{"formula": "a shorted capacitor of tetragonal (P4mm) PbTiO3 (001) between Pt(001) electrodes", "case": "17 cation planes thick, ending in PbO, at -2% biaxial strain, fcc Pt strained to fit the film, abrupt single-domain model, planes counted from the interface that the polarization points away from", "xc": "r2SCAN+rVV10", "remark": "not checked against measurements", "average atoms-in-molecules (AIM) charge per cation in cation layer 13 [e]": 1.43, "average atoms-in-molecules (AIM) charge per cation in cation layer 14 [e]": 2.27, "average atoms-in-molecules (AIM) charge per cation in cation layer 15 [e]": 1.43, "average atoms-in-molecules (AIM) charge per cation in cation layer 16 [e]": 2.28, "average atoms-in-molecules (AIM) charge per cation in cation layer 17 [e]": 1.12}